Within rev-vdW-DF2, AcCl2H [No. 194] is found to have a computed monolayer Eg,dir − Eg of 0.35 eV, an ionisation energy of a free-standing layer of 7.49 eV, a work function difference ΔΦ between the two faces of a free-standing layer of 0.00 eV, a computed band gap increase from bulk to freestanding monolayer of 0.15 eV and a total magnetic moment per area of an isolated single layer of 0 μB per nm². double perovskite Ba2LuO6Ta (compare: mixture) was studied in LDA, where its V0 (LDA) equals 14.13 Å3/atom and its E_f (LDA) equals -3.548 eV atom⁻¹. LaNaS2 [No. 141] was studied in r2SCAN, where its net spin moment equals 0.00 μB/atom. Cl4CuMn [No. 15] was studied in r2SCAN, where its highest magnetic moment on any atom equals 4.40 μ_B, its magnetization equals 0.00 T and its FM stabilisation energy against the most favourable competing order equals -7 meV per magnetic atom. Within r2SCAN, Ta3Mo3BP2 [P-62m] is found to have a ΔHf of -0.68 eV atom⁻¹. I4Li3Tl [No. 31] was studied in PBE, where its average volume per atom equals 39.0 Å3/atom. HfWRe [Cmcm] was studied in r2SCAN, where its net spin moment equals 0.00 μB/atom. Within r2SCAN+rVV10, AcBr7Sn2 [No. 11] is found to have a calculated density of 5.46 g/cm^3, an energy above the convex hull of competing phases of 57 meV atom⁻¹ and a cohesive energy Ec of 3.51 eV atom⁻¹. CdMn3O4 [No. 215] was studied in r2SCAN+U, where its net magnetization after relaxing the spin orientations equals 0.00 T and its m_net per magnetic atom (spins free to rotate) equals 0.00 μ_B. Within PBE, Eu2Mg [I4/mcm] is found to have a ΔHf of -0.03 eV atom⁻¹. Ti2WC3 [Immm] was studied in r2SCAN, where its ΔHf equals -0.71 eV atom⁻¹. Bi2S3Se2Sn2 [No. 62] (spin polarisation off) was studied in r2SCAN+rVV10, where its computed minimum direct band gap equals 0.98 eV. EuInN [No. 129] was studied in r2SCAN, where its net spin moment equals 2.23 μB/atom. Within r2SCAN, Rb6K3Rh2O9 [P-1] is found to have a highest magnetic moment on any atom of 1.37 μ_B, a magnetization of 0.00 T and a FM stabilisation energy against the most favourable competing order of -2 meV per magnetic atom. Au2SrZn2 [No. 139] was studied in r2SCAN, where its average volume per atom equals 21.3 Å3/atom. Within r2SCAN+U, SrYCoMnO6 [P-1] is found to have a net spin moment of 0.70 μB/atom. Within r2SCAN, AlO8RbSe2 [No. 2] is found to have an average volume per atom of 15.7 Å3/atom. RbFePdF6 [Pnma] was studied in r2SCAN+U, where its highest magnetic moment on any atom equals 4.06 μ_B, its magnetization equals 0.25 T and its FM stabilisation energy against the most favourable competing order equals -51 meV per magnetic atom. Within PBE, Ca2Rh5B2 [Pbam] is found to have a ΔHf of -0.43 eV atom⁻¹. aragonite CCaO3 was studied in PBE, where its calculated density equals 2.84 g/cm^3, its energy above the convex hull of competing phases equals 23 meV atom⁻¹ and its cohesive energy Ec equals 6.08 eV atom⁻¹. In the lab, it shows a density of 2.94 g/cm³ (aragonite, 298 K). In the lab, CCaO3 (R-3c) shows a cohesive energy of 2850 kJ/mol (standard enthalpy of atomization). Fe7P [No. 229] (double counting: fixed, kelvin: 1200) was studied in PBEsol+DMFT at 1200 K with a fixed double counting, paramagnetic, where its computed paramagnetic-phase band gap from dynamical mean-field theory equals 0.0 eV, its maximum persistent local magnetic moment along one axis in the paramagnetic state (DMFT) equals 2.2 μ_B and its highest DMFT-calculated instantaneous local moment along the quantization axis equals 2.55 μ_B. Al2KMgP3 [No. 131] was studied in HSE06, where its computed E_gap equals 1.24 eV. Within HSE06, La3MoN5 [I4/mcm] is found to have a computed minimum direct band gap of 1.54 eV. BaFe2La2O7 [No. 139] was studied in r2SCAN+rVV10, where its highest magnetic moment on any atom equals 3.71 μ_B, its magnetization equals 0.00 T and its FM stabilisation energy against the most favourable competing order equals -344 meV per magnetic atom.